{"compound": "MnVSb2O8", "space_group": "Cmmm, no. 65", "method": "GGA-PBEsol", "longitudinal sound speed in the polycrystalline material [km/s]": 7.120, "polycrystalline shear wave velocity [km/s]": 3.747, "Debye temperature derived from elastic moduli [K]": 559.9}
{"compound": "HfWO4(100)", "space_group": "P4/nmm, no. 129", "system": "5.3 Å film", "method": "r2SCAN meta-GGA", "remark": "doubtful: the cells may differ in a second way, such as a distortion that only some of them made, so their differences needn't come from the stated change", "mean density of states in a window of roughly ±0.2 eV centred on EF [states/eV per atom]": 0.531}